crystal & case & method & remark & κ$_{L}$ (300 K, boundary MFP 20 nm) [W m-1 K-1] & κ$_{L}$ (300 K, boundary MFP 100 nm) [W m-1 K-1] & κ$_{L}$ (300 K, boundary MFP 1000 nm) [W m-1 K-1] \\
\hline
4H-SiC & Au incorporated on the C sublattice, 4H polytype, hexagonal (h) C site, charge +1, no free-carrier scattering, 1e20 defects/cm³, averaged over directions & HSE06 (partly with r²SCAN force constants) + T-matrix and Boltzmann transport & the same calculation in r2SCAN missed its lab check on dopants that give free carriers; the defect's scattering is probably a little low; from a small supercell, whose images affect the defect strongly & 22.3 & 41.5 & 58.6 \\